Computed values

Compound, System, Theory, Remark, Result
methyl-terminated OSG (SiCOH) with Me/Si ≈ 0.67 (Si27C18O45H54 cell), "reaction Si-CH3 + NH3 → Si-NH2 + CH4 of one molecule with one Si-CH3 bond, at one 1.84 Å bond picked as typical, with the attacked Si bonded to 3 O and 1 C, and the leaving C to 3 H and 1 Si at angles of 109°, 110° and 113° to the bond, at the transition state", r2SCAN+rVV10, the glass is a bond-switching model, attacked-Si Bader charge 3.19 e; q_Bader(leaving C) -0.58 e; net atomic charge of the molecule's N from Bader analysis -1.51 e; partial charge (Bader) on the transferred H 0.37 e
"hydrogenated amorphous silicon carbonitride (a-SiCN:H, 39 at.% H, Si36N22C28H54 cell)", "reaction Si-CH3 + H2O → Si-OH + CH4 of one molecule with one Si-CH3 bond, at one 1.86 Å bond picked as typical, with the attacked Si bonded to 2 N and 2 C, and the leaving C to 3 H and 1 Si at angles of 110°, 110° and 113° to the bond, before the molecule comes", r2SCAN+rVV10, the glass is a bond-switching model, attacked-Si Bader charge 2.97 e; q_Bader(leaving C) -0.70 e
SiO2 with an amorphous structure, "reaction Si-O + CH3OH → Si-OCH3 + H-O of one molecule with one Si-O bond, at one 1.63 Å bond picked for a low transition state, with the attacked Si bonded to 4 O, and the leaving O to 2 Si at an angle of 125° to the bond, with the molecule beside it, before it reacts", r2SCAN+rVV10, a learned potential made the glass, attacked-Si Bader charge 3.27 e; q_Bader(leaving O) -1.62 e; net atomic charge of the molecule's O from Bader analysis -1.27 e; partial charge (Bader) on the transferred H 0.66 e